1. rhombohedral Mg3Zr2 (R-3m), (0001) in-plane biaxial strain of +1%: r²SCAN mean density of states in a window of roughly ±0.2 eV centred on EF 0.613 states/eV per atom, ΔE vs. the undeformed cell 1.722 meV/atom, average in-plane stress (tensile positive) 1.288 GPa
2. hexagonal magnesium diboride: HSE06 mean density of states in a window of roughly ±0.2 eV centred on EF 0.196 states/eV per atom, average Fermi velocity 9.235 10⁵ m/s
3. fluorite-type PtIn2, +2.25% [110] uniaxial strain, lateral dimensions fixed: WC mean density of states in a window of roughly ±0.2 eV centred on EF 0.390 states/eV per atom, average Fermi velocity 11.11 10⁵ m/s, ΔE vs. the undeformed cell 4.713 meV/atom, applied uniaxial stress (σ > 0 for tension) 2.914 GPa
4. rhombohedral Ta2Ni3Rh (R-3m): LDA (remark: doubtful: the average over energy may be far from the value at the Fermi level itself, and can even change the other way) mean density of states in a window of roughly ±0.2 eV centred on EF 1.131 states/eV per atom
5. monoclinic AgAl7 (P2/m): HSEsol+SOC mean density of states in a window of roughly ±0.2 eV centred on EF 0.299 states/eV per atom
6. tetragonal ScZrV2As2 (I4mm): r²SCAN+SOC mean density of states in a window of roughly ±0.2 eV centred on EF 0.420 states/eV per atom
7. Cs2RbWCl6 (Fm-3m): r²SCAN mean density of states in a window of roughly ±0.2 eV centred on EF 1.429 states/eV per atom
8. YAg2Zn2 (I4/mmm), -1.2% biaxial strain in the (110) plane: LDA mean density of states in a window of roughly ±0.2 eV centred on EF 0.549 states/eV per atom
9. orthorhombic ordered Hf0.25Zr0.75N (Pmmm): LDA mean density of states in a window of roughly ±0.2 eV centred on EF 0.308 states/eV per atom
10. rhombohedral elemental antimony: vdW-DF3-opt2 (remark: doubtful: the k-mesh, or the interpolation on it, may be too coarse) mean density of states in a window of roughly ±0.2 eV centred on EF 0.061 states/eV per atom
11. tetragonal YAu2 (I4/mmm): HSE06 mean density of states in a window of roughly ±0.2 eV centred on EF 0.302 states/eV per atom, average Fermi velocity 7.413 10⁵ m/s
12. cubic CdSn (Pm-3m), at the lattice parameters of InSn: r²SCAN+rVV10 mean density of states in a window of roughly ±0.2 eV centred on EF 0.482 states/eV per atom, average Fermi velocity 12.48 10⁵ m/s